First-principles data

r2SCAN+rVV10 gives PuBr$_{3}$Cl in Imma, no. 74 an electron effective mass along the a axis of 4.0 m₀, an electron effective mass along b of 9.7 m₀ and a m$_{e}$*[001] of 12 m₀.

r2SCAN+U+rVV10 gives VKRb$_{2}$Cl$_{6}$ in C2/m, no. 12 a number of electrons in occupied 3p states per Cl atom of 5.6 and a Cl 3p-band center vs. VBM (occupied states) of -2.12 eV.

r2SCAN predicts that LaPtZnGe2 in P4/nmm has an unscreened Drude plasma energy of 4.42 eV, a lowest unscreened intraband plasma energy over electric-field directions of 2.42 eV, a lowest bulk plasmon energy of 13.66 eV, a fraction of incident sunlight absorbed by an opaque specimen of 44 %, a daylight transmittance of a 10 nm film of 23 % and an energy width ΔE of the hyperbolic window of 0.00 eV.

r2SCAN gives ZnGa2TeS3 in P1 a m*$_{DOS}$ (electrons) of 0.23 m₀, an effective conduction band density of states (300 K) of 2.9e+18 cm^-3, a spacing of the two lowest CBs of 0.84 eV, a hole mass of 0.75 m₀, a m$_{h}$* (DOS) of 1.8 m₀ and a valence-band effective DOS at 300 K of 6.2e+19 cm^-3.

r2SCAN+rVV10 gives Au$_{3}$Cs$_{6}$Br$_{2}$Cl in C2/m, no. 12 an abs(C$_{Q}$) for Cl of 0.253 MHz and a highest NQR transition frequency for Cl of 0.127 MHz.

r2SCAN predicts that Ru$_{3}$Hf$_{2}$Y in P4/mmm, no. 123 has a Hf–Ru nearest-neighbor distance of 2.76 Å and an Y–Ru nearest-neighbor distance of 2.95 Å.

r2SCAN predicts that the 193Ir Mössbauer spectrum of LaRuIr2Al4 in R-3m has an Ir isomer shift relative to Ir metal of 0.27 mm/s.

r2SCAN+U+rVV10 predicts that Cs2RbMnCl6 in I4/mmm has an abs(C$_{Q}$) for Rb of 10.7 MHz, a highest NQR transition frequency for Rb of 5.36 MHz, a zz component of the Mn electric-field-gradient tensor in its principal axis system of -5.15 ×10²¹ V/m², a Mn-site field-gradient asymmetry parameter of 0.00, an abs(C$_{Q}$) for Mn of 41.1 MHz and a highest NQR transition frequency for Mn of 12.3 MHz.